{"compound": "monoclinic HfO2", "space_group": "P21/c", "system": "Ta on Hf's site next to Zr on Hf's site, charge 0, spin 1/2, about C1 symmetry, nucleus: Hf with 7 O at 2.05 to 2.25 Å, 4.04 Å from the atom with the most spin", "method": "hybrid DFT (HSE06)", "net unpaired spin inside the atomic Voronoi polyhedron [electrons]": 0.005, "d-projected spin magnetization within the atom's PAW sphere [electrons]": 0.005}
{"compound": "copper (Cu)", "space_group": "Fm3̄m", "system": "complex formed by a single vacancy and the hydrogen interstitial (V_Cu–Hᵢ)", "method": "DFT (PBEsol)", "remark": "not checked against measurements", "site energy of H relative to its most favourable site, E_f − E_f,min [eV]": 1.03}
{"compound": "O vacancy near the interface of orthorhombic HfO₂(100) on amorphous Al₂O₃", "system": "site bonded to 1 Al and 2 Hf, 0.1 Å on the orthorhombic HfO₂ side of interface 2", "method": "hybrid DFT (HSE06)", "remark": "one site in one model; this method missed its lab check", "defect charge transition energy (+2/0) above the valence band edge of orthorhombic HfO₂ [eV]": 4.26, "(+2/0) CTL below the CBM of orthorhombic HfO₂ [eV]": 1.77, "E(+2/0) − EV, with EV of amorphous Al₂O₃ [eV]": 3.76, "energy from the +2/0 transition level up to the amorphous Al₂O₃ CBM [eV]": 1.67}
{"compound": "2H-WSe2", "space_group": "P63/mmc", "system": "Nb on W's site next to P on Se's site, 2H polytype, at the measured lattice, charge 0, Cs symmetry, local vibrational mode: the 2nd highest of 3", "method": "DFT (r2SCAN)", "harmonic frequency [1/cm]": 365}
{"compound": "amorphous oxide of Ga and Zn in the atomic ratio 5:1", "system": "O atom (neighbours Ga at 1.81 Å (which has 5 O), Ga at 1.83 Å (5 O), Zn at 1.99 Å (4 O); 3.27 Å from the defect) at an O vacancy holding one H (charge -1; as H on metal; the missing O was bonded to 2 Ga and 2 Zn; nearest metals Zn at 1.6 Å, Ga at 1.8 Å, Ga at 2.1 Å, Zn at 2.2 Å and Ga at 3.2 Å)", "method": "HSE06 ΔSCF on r2SCAN geometries", "remark": "not checked against measurements; a learned potential made the glass; metals trap two of the electrons; without the cell's charged background, about 0.2 eV higher per unit of positive charge", "O 1s core-level binding energy shift relative to the O average in the defect-free film [eV]": -0.79}
{"compound": "Cu(P(CH3)3) adsorbed on Al-terminated θ-CuAl2(001) precovered with 10.9 Al per nm²", "system": "A = 1.83 nm²", "method": "RPBE//rev-vdW-DF2", "remark": "the same calculation in rev-vdW-DF2 missed its lab check on clean surfaces", "formation energy relative to Cu(s), CH₄(g), PH₃(g) and H₂(g) [eV]": 0.52}
{"compound": "the gas-phase protolysis W(OH)3Cl3 + H2O → W(OH)4Cl2 + HCl", "method": "transition-state theory with Eckart tunneling on PW6B95-D3(BJ)//ωB97X-D3(BJ)", "remark": "the same calculation in ωB97M-V missed its lab check on rates; a lower saddle may exist", "log10(k∞/cm³ molecule⁻¹ s⁻¹) at 100 °C": -22.6, "log10(k∞/cm³ molecule⁻¹ s⁻¹) at 200 °C": -20.9, "log10(k∞/cm³ molecule⁻¹ s⁻¹) at 300 °C": -19.7, "log10(k∞/cm³ molecule⁻¹ s⁻¹) at 400 °C": -18.9}
{"compound": "amorphous multicomponent oxide with In, Ga and Zn cations in a mole ratio of 1:3:2", "system": "O atom (bonded to 2 Ga and 1 Zn; 3.56 Å from the defect) at interstitial H (charge +1; as a hydroxyl; nearest metals Ga at 2.4 Å, Zn at 2.6 Å, In at 3.0 Å, Ga at 3.1 Å and Zn at 3.3 Å)", "method": "DFT (r2SCAN)", "remark": "such values missed their lab check; a learned potential made the glass", "NQCC C_Q for ¹⁷O [MHz]": 5.66, "η (EFG)": 0.39}
{"compound": "α-aluminium oxide", "system": "complex formed by a zinc dopant on an aluminum site and a carbon dopant on an oxygen site (ZnAl–CO), charge +1, C1 symmetry, local vibrational mode: the only one", "method": "DFT (r2SCAN)", "remark": "its lab check passed, but had no case like this; may lie within the host's longitudinal optical band", "Δω_harm (¹²C→¹³C at defect C) [1/cm]": -15.5}
{"compound": "monoclinic gallia", "system": "complex formed by a vacancy on the gallium sublattice and a hafnium dopant on a gallium site (VGa–HfGa), first Ga site 4-coordinate by O, mean 1.84 Å, second Ga site 4-coordinate by O, mean 1.84 Å, spin-only moments 2 μB (charge 0) and 1 μB (charge -1)", "method": "HISS", "remark": "it has rearranged away from the named sites; one charge is never the lowest (negative U); the host also self-traps holes; such values missed their lab check", "photoluminescence linewidth at 0 K for recombination of a valence-band hole with the defect in charge state -1 [eV]": 0.59}
{"compound": "perovskite cell of 8 SrZrO₃ units with co-substitution of 1 Zr by Nb and 1 O by N", "system": "most stable configuration found, fully relaxed, P1 symmetry, pseudocubic a ≤ b ≤ c, clamped single-domain values at 0 K", "method": "DFT (LDA)", "remark": "the same calculation in r2SCAN+rVV10 missed its lab check; the cell is polar, so this may be a frozen ferroelectric's response", "average static permittivity ⟨εs⟩": 36.4, "static dielectric constant along a": 40.2, "b-axis static k value": 35.6, "static permittivity εc": 33.5}
{"compound": "Si₃N₄/Al₀.₂₅Ga₀.₇₅N structure with polar interfaces", "system": "N atom (bonded to 4 Si at 1.78 to 1.95 Å; 3.5 Å from the defect's centre; 3.5 Å into the amorphous Si3N4 from the interface at the metal face (0001) of Al0.25Ga0.75N) at an N vacancy (charge +3; 5.3 Å into the amorphous Si3N4 from the interface at the N face (000-1) of Al0.25Ga0.75N) in a stack", "method": "HSE06 ΔSCF", "remark": "atoms' shifts narrowly missed their lab check; one small model of the interface; includes a wider rearrangement of the stack; atoms move off their sites", "N 1s core-level shift relative to the same atom in the defect-free structure [eV]": 2.58}
{"compound": "low quartz (silicon dioxide)", "system": "complex formed by a sulfur dopant on an oxygen site and an aluminum dopant on a silicon site (SO–AlSi), charge 0, spin 1/2, about C1 symmetry, nucleus: O with 2 Si at 1.59 to 1.62 Å, 3.02 Å from the atom with the most spin", "method": "hybrid DFT (HSE06)", "¹⁷O isotropic hyperfine coupling constant [MHz]": -2.80, "axial component of the ¹⁷O hyperfine tensor, (A∥ − A_iso)/2 [MHz]": -4.76, "¹⁷O quadrupole coupling constant [MHz]": -5.33, "quadrupole asymmetry parameter": 0.28, "net unpaired spin inside the atomic Voronoi polyhedron [electrons]": 0.027, "Ns↑ − Ns↓ in the atom's PAW sphere [electrons]": 0.001}
{"compound": "SiH₂Cl₂ adsorbed on fluorinated rutile GeO₂(110) with 5.6 terminal and 5.6 bridging F per nm²", "system": "intact molecule, surface coverage 0.93 nm^-2", "method": "ωB97M-V//r2SCAN+rVV10", "remark": "not checked against measurements; depends on the slab's thickness; at best metastable, as a reacted form is lower in r2SCAN+rVV10", "energy of adsorption, negative when adsorption is favorable [eV]": -0.38}
{"compound": "zinc-blende Si₀.₅Ge₀.₅", "space_group": "F4̄3m", "system": "manganese interstitial (Mnᵢ), an ordered alloy, charge +1, spin 2, about C3v symmetry, nucleus: Ge with 4 Si at 2.39 to 2.47 Å and 1 Mn at 2.83 Å, 2.83 Å from the atom with the most spin, mean of 3 alike", "method": "r2SCAN on HSE06 geometries", "net unpaired spin inside the atomic Voronoi polyhedron [electrons]": -0.012}
{"compound": "amorphous In-Ga oxide (In:Ga = 1:2)", "system": "Ga atom (bonded to 4 O; to 5 O without the defect; 2.30 Å from the defect) at an O vacancy with one H 2.3 Å away (charge -1; as H on metal; the missing O was bonded to 1 In and 3 Ga; the metals nearest to the vacant site are Ga at 1.6 Å, Ga at 1.7 Å, Ga at 2.3 Å, In at 2.7 Å and Ga at 3.3 Å)", "method": "DFT (r2SCAN)", "remark": "not checked against measurements; a learned potential made the glass; metals trap two of the electrons, and in HSE06 such forms are almost never as stable as charge +1; without the cell's charged background, about 0.2 eV higher per unit of positive charge; with the core hole its sign may differ", "initial-state ΔBE(Ga 1s) vs. the Ga mean in the defect-free film [eV]": 0.41, "defect-induced initial-state shift in the Ga 1s binding energy of the same atom [eV]": 0.29}